Calculated properties

## the aqueous cleavage of the Si-O bond of SiF3-OSO2OH (a cluster model of SiO2 in sulfuric acid) by HF2⁻, 3 further explicit waters, etchant at 1 mol/L, associative path
ωB97M-V/C-PCM//B3LYP-D4 results
remark: this method missed its lab check
Gibbs energy barrier at 25 °C (largest rise from the reactants or any minimum reached first): 19.9 kJ/mol
log10 of the Eyring rate per bond in s⁻¹ (25 °C, 1 mol/L of etchant): 9.3

## wet-chemical Si-Si bond oxidation by aqueous peracetic acid in a Si(SiH3)(OH)2-SiH3 cluster representing silicon, explicit solvation by 3 extra H2O, etchant conc. 1 M, nonconcerted oxidation, alternate mechanism to the lowest found
ωB97M-V/SMD//B3LYP-D4 results
remark: this method missed its lab check; rough, as a constrained structure stands in for a saddle
Gibbs energy barrier at 25 °C (largest rise from the reactants or any minimum reached first): 81.9 kJ/mol